Simulation summary

## (101) surface of α-cristobalite SiO2 with 4.9 Q³ silanols/nm², band of the Si-O stretch of OH bonded to Si (mixed with the motion of the slab's own bonds; 3 modes per cell) at the reacting site after the step Ga-O-H* + HfCl4 → Ga-O-HfCl3* + HCl (earlier: GaMe3 binds at O-H and loses Me as CH4, then H2O replaces the grafted group's Me with OH, releasing CH4 (twice)), simulation cell of 1.6 nm²
DFT (PBEsol) results
remark: another conformer than in r2SCAN+rVV10; the product may have lower forms
bond length averaged over the stretching bonds: 1.636 Å